HSE06 hybrid DFT gives a C(Ca) center in fluorite calcium fluoride (remark: this charge state isn't settled) a minimum C–F interatomic distance in charge state +2 of 1.29 Å, a displacement of C from the lattice site in charge state +2 of 0.77 Å, a minimum C–F interatomic distance in charge state 0 of 1.29 Å, a displacement of C from the lattice site in charge state 0 of 1.21 Å, a minimum C–F interatomic distance in charge state -1 of 1.29 Å and a displacement of C from the lattice site in charge state -1 of 1.48 Å.